Calculations on monoclinic HfO₂, space group P21/c, with Ga on 12.5% and Nb on 12.5% of cation sites (zero external stress, random alloy modelled by one Hf₂₄Ga₄Nb₄O₆₄ SQS) with HSE06 (remark: not checked against measurements) yield a theoretical E_gap (counting any defect levels) of 4.58 eV. Calculations on layered hexagonal AlN doped with 16.7 cat% Lu, held flat (in-plane cell vectors of the wurtzite phase's (0001) plane scaled by +1% biaxial strain, one special quasi-random Al₄₀Lu₈N₄₈ cell) with HSE06 on r2SCAN+rVV10 geometries (remark: this method missed its lab check) yield a theoretical E_gap (counting any defect levels) of 3.34 eV. Calculations on Hf₀.₅Zr₀.₅O₂:(Sc,W) in the polar Pca2₁ phase, on 6.25% and 3.12% of cation sites respectively (zero external stress, random alloy modelled by one Zr₁₅Hf₁₄Sc₂WO₆₄ SQS) with HSE06 (remark: not checked against measurements) yield a theoretical E_gap (counting any defect levels) of 4.15 eV. With PBEsol, we obtain for orthorhombic antipolar HfO₂ (space group No. 61, Pbca) containing titanium on 6.25% of its cation sites (Hf₃₀Ti₂O₆₄ SQS supercell, one configuration, matched to the polar phase's (001) plane at -3% biaxial strain, own lowest-energy orientation) (remark: not checked against measurements) a theoretical E_gap (counting any defect levels) of 3.07 eV. With HSE06 on r2SCAN+rVV10 geometries, we obtain for a 180° domain wall of (010) orientation in ZrO₂ in its polar orthorhombic Pca2_1 structure (with the tetragonal pattern reversed and the polar layers in register, which is locally Pbca, strained across the polar axis by 0% along a and -3% along b) (remark: not checked against measurements) a theoretical E_gap (of a single domain, on the supercell's k-mesh) of 5.45 eV, a theoretical E_gap (with the walls, on the supercell's k-mesh) of 5.42 eV, a VBM position relative to the single-domain VBM of -0.01 eV and a conduction band edge relative to a single domain's of -0.04 eV. With HSE06 on r2SCAN+rVV10 geometries, we obtain for an anatase cell of 8 TiO₂ units with lanthanum replacing 2 of the titanium atoms and 2 Li in the interstices (lowest-energy configuration in the search, zero-stress geometry, symmetry P1̄) (remark: not checked against measurements; the anatase cell is partly reconstructed) a theoretical E_gap of 3.56 eV. With r2SCAN+rVV10, we obtain for rocksalt-structured GaN with substitutional Yb at a cation fraction of 25% (zero external stress, random alloy modelled by one Ga₃₆Yb₁₂N₄₈ SQS) (remark: the same calculation in HSE06 missed its lab check; 4f levels left out) a theoretical E_gap (counting any defect levels) of 1.96 eV. With r2SCAN, we obtain for rocksalt-structured Al₀.₈₃Sc₀.₁₇N with substitutional Gd at a cation fraction of 16.7% (zero external stress, random alloy modelled by one Al₃₂Sc₈Gd₈N₄₈ SQS) (remark: the same calculation in HSE06 missed its lab check; 4f levels left out) a theoretical E_gap (counting any defect levels) of 1.46 eV. Calculations on layered hexagonal Al₀.₆₇Sc₀.₃₃N doped with 16.7 cat% B, held flat (in-plane cell vectors of the wurtzite phase's (0001) plane scaled by -2% biaxial strain, one special quasi-random Al₂₄Sc₁₆B₈N₄₈ cell) with r2SCAN+rVV10 (remark: the same calculation in HSE06 missed its lab check) yield a theoretical E_gap (counting any defect levels) of 2.24 eV. With PBEsol, we obtain for antipolar orthorhombic (Pbca) Hf0.5Zr0.5O2 with Gd on 6.25% of the cation sites, Ce on 3.12% of the cation sites and compensating vacancies on 1.56% of the O sites (stress-free, one quasi-random Zr15Hf14Gd2CeO63 cell) (remark: not checked against measurements; 4f levels left out) a theoretical E_gap (counting any defect levels) of 1.87 eV. With r2SCAN+rVV10, we obtain for In-doped wurtzite AlN with In on 8.33% of cation sites ((0001) film, +3% epitaxial strain, one Al₄₄In₄N₄₈ SQS supercell) (remark: the same calculation in HSE06 missed its lab check) a theoretical E_gap (counting any defect levels) of 3.52 eV. With HSE06 on r2SCAN+rVV10 geometries, we obtain for Zn-doped monoclinic Hf₀.₅Zr₀.₅O₂ (P21/c) with Zn on 9.38% of cation sites and charge-compensating vacancies on 4.69% of O sites (zero external stress, random alloy modelled by one Zr₁₅Hf₁₄Zn₃O₆₁ SQS) (remark: not checked against measurements) a theoretical E_gap (counting any defect levels) of 5.20 eV. Calculations on the polar AbA BcB configuration of parallel bilayer WSe₂ (under +2% biaxial strain, stacking listed bottom to top, anions in uppercase) with rev-vdW-DF2 (remark: not checked against measurements) yield a theoretical E_gap of 1.06 eV. Calculations on anatase TiO₂ co-doped with 1 Al on Ti and 1 F on O sites per 8 formula units (lowest-energy config. found, stress = 0, SG Cm) with DD-PBE0 on r2SCAN+rVV10 geometries (remark: not checked against measurements) yield a theoretical E_gap of 3.67 eV. Calculations on perovskite BaSnO3 ((001) film at -3% biaxial strain, space group I4/mcm) with HSE06 on r2SCAN+rVV10 geometries (remark: not checked against measurements) yield a theoretical E_gap of 3.20 eV. Calculations on Si-substituted Pca2₁ ZrO₂, 6.25% of cation sites (Zr₃₀Si₂O₆₄ SQS supercell, one configuration, matched to the polar phase's (111) plane at -1% biaxial strain, own lowest-energy orientation) with r2SCAN+rVV10 (remark: not checked against measurements) yield a theoretical E_gap (counting any defect levels) of 4.32 eV. With DD-PBE0 on r2SCAN+rVV10 geometries, we obtain for Ba-alloyed SrTiO₃ perovskite with 1 Ba on the Sr sublattice per 8 formula units (R3m, stress-free) (remark: not checked against measurements) a theoretical E_gap of 3.39 eV. With HSE06 on r2SCAN+rVV10 geometries, we obtain for layered hexagonal GaN doped with 25 cat% Sc, held flat (in-plane cell vectors of the wurtzite phase's (0001) plane scaled by -2% biaxial strain, one special quasi-random Ga₃₆Sc₁₂N₄₈ cell) (remark: this method missed its lab check) a theoretical E_gap (counting any defect levels) of 3.46 eV. Calculations on AgTaO₃ [R3̄c, #167] with HSE06 on r2SCAN+rVV10 geometries yield a theoretical E_gap of 3.41 eV. With PBEsol, we obtain for polar orthorhombic (Pca21) ZrO2 with Y on 12.5% of the cation sites and W on 6.25% of the cation sites (stress-free, one quasi-random Zr26Y4W2O64 cell) (remark: not checked against measurements) a theoretical E_gap (counting any defect levels) of 2.44 eV. Calculations on a periodic (110) heterostructure of alternating SrTiO₃ and LaAlO₃ perovskite layers (3 and 1 cation planes in turn, stress-free, space group Pmma) with PBEsol (remark: not checked against measurements; its symmetry isn't settled) yield a theoretical E_gap of 2.18 eV. With HSE06 on r2SCAN+rVV10 geometries, we obtain for La-doped wurtzite AlN with La on 16.7% of cation sites ((0001) film, -1% epitaxial strain, one Al₄₀La₈N₄₈ SQS supercell) (remark: this method missed its lab check) a theoretical E_gap (counting any defect levels) of 3.63 eV. With LDA, we obtain for Y-doped wurtzite Al₀.₆₇Sc₀.₃₃N with Y on 16.7% of cation sites ((0001) film, -3% epitaxial strain, one Al₂₄Sc₁₆Y₈N₄₈ SQS supercell) (remark: the same calculation in HSE06 missed its lab check) a theoretical E_gap (counting any defect levels) of 2.81 eV. Calculations on Yb-doped monoclinic HfO₂ (P21/c) with Yb on 6.25% of cation sites and charge-compensating vacancies on 1.56% of O sites (zero external stress, random alloy modelled by one Hf₃₀Yb₂O₆₃ SQS) with HSE06 on r2SCAN+rVV10 geometries (remark: not checked against measurements; 4f levels left out) yield a theoretical E_gap (counting any defect levels) of 5.14 eV. With r2SCAN+rVV10, we obtain for monoclinic ZrO₂, space group P21/c, with Al on 12.5% and Mo on 6.25% of cation sites (zero external stress, random alloy modelled by one Zr₂₆Al₄Mo₂O₆₄ SQS) (remark: not checked against measurements; the monoclinic phase is strongly distorted) a theoretical E_gap (counting any defect levels) of 2.35 eV. Calculations on Hf₀.₅Zr₀.₅O₂ in the tetragonal P42/nmc structure with Ga replacing 6.25% of the cations, charge-balanced by vacancies on 1.56% of the O sites (Hf₁₅Zr₁₅Ga₂O₆₃ SQS supercell, one configuration, matched to the polar phase's (001) plane at -3% biaxial strain, own lowest-energy orientation) with HSE06 on r2SCAN+rVV10 geometries (remark: not checked against measurements) yield a theoretical E_gap (counting any defect levels) of 5.70 eV. With HSE06 on r2SCAN+rVV10 geometries, we obtain for B1-phase GaN with Ti occupying 12.5% of the cation sites and 4.17% of the cation sites vacant for charge compensation (zero external stress, random alloy modelled by one Ga₄₀Ti₆N₄₈ SQS) (remark: this method missed its lab check) a theoretical E_gap (counting any defect levels) of 2.55 eV. With HSE06 on r2SCAN+rVV10 geometries, we obtain for Sc-doped wurtzite AlN with Sc on 16.7% of cation sites (biaxially strained (-3%) (0001) film, single Al₄₀Sc₈N₄₈ SQS, coherent polarization reversal through the layered hexagonal phase) a theoretical E_gap (at the transition state) of 3.37 eV. Calculations on antipolar orthorhombic (Pbca) Hf0.5Zr0.5O2 with Al on 3.12% of the cation sites, Y on 3.12% of the cation sites and compensating vacancies on 1.56% of the O sites (stress-free, one quasi-random Hf15Zr15AlYO63 cell) with HSE06 on r2SCAN+rVV10 geometries (remark: not checked against measurements) yield a theoretical E_gap (counting any defect levels) of 5.44 eV. With r2SCAN+rVV10, we obtain for AlN (wurtzite), In content 12.5% and La content 12.5% of cation sites (zero external stress, random alloy modelled by one Al₃₆In₆La₆N₄₈ SQS) (remark: the same calculation in HSE06 missed its lab check) a theoretical E_gap (counting any defect levels) of 2.51 eV. With HSE06 on r2SCAN+rVV10 geometries, we obtain for the 180° domain boundary on (213̄0) in wurtzite GaN (IDB* structure, kink-kink separation 2.5 cells, kink-mediated wall motion using the existing kinks, ε_biax = +4% (⊥ polar axis)) (remark: not checked against measurements; small changes of the gap are unreliable) a theoretical E_gap (of a single domain, on the supercell's k-mesh) of 2.65 eV, a theoretical E_gap (with the walls, on the supercell's k-mesh) of 2.63 eV, a VBM position relative to the single-domain VBM of 0.03 eV and a conduction band edge relative to a single domain's of 0.00 eV. With HSE06, we obtain for ZrO₂ (polar orthorhombic, No. 29) doped with La on 3.12% of cation sites and Cl on 1.56% of anion sites (zero external stress, random alloy modelled by one Zr₃₁LaO₆₃Cl SQS) (remark: not checked against measurements) a theoretical E_gap (counting any defect levels) of 5.36 eV.